{"formula": "Ag2Cr2SbS6", "sg": "C2/m", "xc": "r2SCAN", "E_above_hull [meV per atom]": 49, "cohesive energy Ec [eV atom⁻¹]": 3.58, "density [g/cm³]": 4.21, "formation energy per atom including spin-orbit coupling [eV atom⁻¹]": -0.573}
{"formula": "Cu5O4(PO4)2", "sg": "P21/c", "xc": "r2SCAN", "ΔEf [eV atom⁻¹]": -1.20}